Simulation summary

[r2SCAN+rVV10] a 4-atom Pt cluster on β-Si3N4(10-10) with 4.5 NH2 and 4.5 NH per nm² (remark: this method missed its lab check; reactions weren't searched for, so a lower one may exist): energy of a surface-bond-breaking form relative to the ground-state intact form = -0.69 eV
[r2SCAN+rVV10] Mg_4/1T-PtSe2 (monolayer) (remark: this method missed its lab check; reactions weren't searched for, so a lower one may exist): energy of a surface-bond-breaking form relative to the ground-state intact form = -4.15 eV